crystal	space group	case	functional	result
CrPdAs	P-62m	-	r2SCAN	average DOS within approximately ±0.2 eV of the Fermi level 0.148 states/eV per atom; DOS spin polarization near EF 36.42 %; highest spin magnetic moment among all atomic sites 3.195 μB
Mo₂NbS₅Se	Cm, No. 8	-	N12	average DOS within approximately ±0.2 eV of the Fermi level 0.328 states/eV per atom
Al₃Ti₂	-	(100)-oriented slab, ~8 Å thick ({110} of the parent cubic lattice), outermost Al replaced by Si	HSE06	average DOS within approximately ±0.2 eV of the Fermi level 0.495 states/eV per atom
CuRuCaSi₂	I-4m2, No. 119	(1 0 0) slab, 8.0 Å thin film	LDA	average DOS within approximately ±0.2 eV of the Fermi level 0.610 states/eV per atom